Simulation summary

formula  space group  system  method  net spin moment of the cell [μB]  largest spin moment on one atom [μB]
TlBS3  No. 14  point defect Si_Tl, Si doping level: 25%  r2SCAN  1.001  0.235